First-principles data

LDA run on Sn2Ti6O (P-3m1), (0001) face, 18.9-Å-thick slab finished: work function Φ = 4.53 eV
GGA-PBEsol run on Pt3BSi8P6 (P1), two solute atoms near each other (remark: doubtful: this method may have relaxed the cell to another structure than the given one) finished: binding energy Eb of the defect pair (negative for attraction) = 0.180 eV
HSE run on Ir4Ta2ScYSb3P (Pm) finished: calculated band-gap energy = 1.41 eV
PBEsol+DMFT run on L12 PtNi3 (Pm-3m), Zr substituting for Ni, 1 in 24 finished: largest local d moment surviving at long times in the paramagnet = 0.415 μ_B, largest instantaneous d-shell moment m_inst = 1.059 μ_B
HSE06+D3 run on GaRhSe3 (P21/m), nanosheet, 3-layer stack finished: nearest-neighbor distance averaged over all atoms = 2.411 angstrom, thickness d from the bottommost to the topmost atom = 26.49 angstrom, mean interlayer spacing ⟨d⟩ = 9.805 angstrom
LDA run on CaMgN12 (F222) (remark: doubtful: it includes the strain energy of another functional's geometry) finished: E_f = -0.33 eV per atom
OFR2 run on AuSrSbSe3 (P21/m), Y_Sr defect, substitution level 1/4 (remark: doubtful: it includes the strain energy of another functional's geometry) finished: energy of substitution = -0.04 eV
HSE run on Y4BS3 (Cmmm) finished: compression modulus = 90 GPa
r2SCAN+rVV10 run on RhFe5 (C2/m), (100) face, 8.6-Å-thick slab finished: magnetization M = 2.64 Bohr magnetons per atom
SOGGA11 run on ZnNi4 (R-3m) finished: density of states within about 0.4 eV of the Fermi energy = 1.381 states/eV per atom, spin polarisation in the vicinity of the Fermi level = -36.00 %, highest spin magnetic moment among all atomic sites = 0.533 μ_B
LDA run on Al2Fe6B (P-62m) finished: magnetization M = 1.32 Bohr magnetons per atom
r²SCAN run on Sn2Ag5Pd (P3m1), (11-20) face, 4.6-Å-thick slab finished: E_surf = 0.72 J/m²
GGA-PBEsol run on Hf2CSe MAX phase finished: E_f = -1.26 eV per atom
SevenNet-0 (machine-learned potential) run on Cu4Au5 (I4/mmm) finished: E_f = -0.02 eV per atom
GGA-PBEsol run on RbIF (I4/mmm), (101) face, 8.1-Å-thick slab finished: E_surf = 0.15 J/m²
MACE-MPA-0 (machine-learned potential) run on Bi3SnAu3 (R-3), (10-11) face, 13.6-Å-thick slab finished: E_surf = 0.23 J/m²
r2SCAN+SOC run on AlAuPd2 (P4/mmm), Cu_Pd defect, substitution level 1/16 (remark: doubtful: it includes the strain energy of another functional's geometry) finished: energy of substitution = 0.92 eV
PBEsol+D3 run on SrCuAs (P-6m2) finished: density of states within about 0.4 eV of the Fermi energy = 0.242 states/eV per atom
MACE-MPA-0 (machine-learned potential) run on GaIn6Mg5 (Immm), (001) face, 13.5-Å-thick slab finished: E_surf = 0.50 J/m²
r²SCAN run on Mg2GaInZn4 (P-1) finished: density of states within about 0.4 eV of the Fermi energy = 0.306 states/eV per atom, energy of mixing ΔE_mix (reference states: Zn2GaMg and Zn2InMg, both in space group C2/m) = 4.673 meV atom⁻¹
BEEF-vdW run on InHgPSe (R3m), (11-20) face, 12.6-Å-thick slab finished: ionization energy = 5.56 eV
r²SCAN run on IrNbTaTi (F-43m) finished: volume per atom = 16.1 Å³ per atom
r2SCAN+rVV10 run on SnIrMnTi (F-43m), (110) face, 4.4-Å-thick slab (remark: doubtful) finished: highest spin magnetic moment among all atomic sites = 3.899 μ_B
HSE run on InPd4Pt2 (C2/m), (110) face, 10.7-Å-thick slab (remark: doubtful: it includes the strain energy of another functional's geometry) finished: E_surf = 1.66 J/m²
r²SCAN run on Pt2ZrSi2 (P4/nmm), (100) face, 7.8-Å-thick slab finished: calculated band-gap energy = 0.00 eV
GGA-PBEsol run on Al4GaIn3As8 (Pm), neutral v_As defect (site 8 of 8), supercell of 32 atoms finished: calculated E_LUMO − E_HOMO = 0.000 eV
r²SCAN run on ScSiGeTaO8 (I-4m2), Nb_Ta defect, substitution level 1/4 finished: energy of substitution = 0.67 eV
GGA-PBEsol run on AgIrBa2N (P4/mmm), P_N defect, substitution level 1/6 finished: energy of substitution = 0.75 eV
HSE run on PbThRb2S4 (P2/m), neutral v_S defect (next to 2 Pb, 3 Rb and 1 Th), 32-atom supercell, elemental reference states (remark: doubtful: it includes the strain energy of another functional's geometry) finished: defect formation energy = 3.73 eV
r2SCAN+SOC run on Pd2SrBaP2 (P-3m1) finished: volume per atom = 23.2 Å³ per atom
SevenNet-l3i5 (machine-learned potential) run on GaHg2CuTe4 (I-4), Mg_Cu defect, substitution level 1/5 finished: energy of substitution = -1.25 eV
HSE run on Fe2As2TeSe (P-1) finished: volume per atom = 16.6 Å³ per atom